First-principles data

We ran PBE on cubic perovskite GaLaO<sub>3</sub> and found that its formation energy is -2.62 eV/atom.
When PtPd5Ge2Si (space group Pm) is calculated with PBEsol (remark: doubtful: it includes the strain energy of another functional's geometry), the formation energy is -0.60 eV/atom.
When LaYSc2O6 (space group P-3m1) is calculated with MACE-MPA-0+D3(BJ) (machine-learned potential), the formation energy is -3.72 eV/atom.
We ran LAK on CdHf (space group P4/nmm, no. 129) and found that its formation energy is -0.04 eV/atom.
We ran PBEsol on AsNbO<sub>4</sub> (space group Cmmm, no. 65) and found that its formation energy is -1.97 eV/atom.
We ran MACE-MPA-0 (machine-learned potential) on Au<sub>3</sub>KO<sub>2</sub> (space group P-3m1, no. 164) (remark: doubtful: it relaxed to a cell whose proportions differ from the given one's by over 8%) and found that its formation energy is -0.43 eV/atom.
We ran PBE on Al<sub>3</sub>Zr<sub>3</sub>C<sub>5</sub> (space group P6<sub>3</sub>/mmc, no. 194) (remark: doubtful: it includes the strain energy of another functional's geometry) and found that its formation energy is -0.62 eV/atom.
When Co<sub>2</sub>Cu<sub>2</sub>N (space group P4/mmm, no. 123) is calculated with PBEsol, the formation energy is 0.33 eV/atom.
We ran PET-OMat-S (machine-learned potential) on Al<sub>3</sub>Ni (space group C2/m, no. 12) and found that its formation energy is -0.24 eV/atom. Measurements on Al3Ni (Pnma) find a formation enthalpy of -150.62 kJ/mol (298 K).
When Mg2CdZn3O6 (space group Cm) is calculated with r2SCAN, the formation energy is -1.99 eV/atom.
When In<sub>2</sub>B<sub>2</sub>N<sub>3</sub>P (space group Pmm2, no. 25) is calculated with PBE (remark: doubtful: it includes the strain energy of another functional's geometry), the formation energy is 0.24 eV/atom.
We ran PBEsol on Ti<sub>3</sub>HfSi<sub>4</sub> (space group Pmc2<sub>1</sub>, no. 26) and found that its formation energy is -0.85 eV/atom.
We ran LDA on Mn<sub>6</sub>GeSi (space group P4/mmm, no. 123) (remark: not the ground state; doubtful: it includes the strain energy of another functional's geometry) and found that its formation energy is -0.06 eV/atom.
When InLiCs<sub>2</sub>Br<sub>6</sub> (space group P4/mmm, no. 123) is calculated with PBEsol, the formation energy is -1.48 eV/atom.
We ran PBE on Pd<sub>3</sub>PtGeSi<sub>3</sub> (space group Pm, no. 6) and found that its formation energy is -0.54 eV/atom.
We ran LDA on Cr<sub>2</sub>Hg<sub>4</sub>As<sub>3</sub>I<sub>3</sub> (space group Pm, no. 6) (FM state) and found that its formation energy is -0.02 eV/atom.